First-principles data

## Li2GeTeO6 in R3
DD-r2SCANH with spin-orbit coupling results
offset of the lowest direct gap above the band gap computed with DD-r²SCANH: 0.20 eV

## CsAgCl₂ in #119
r2SCAN results
calculated E_g (direct): 3.20 eV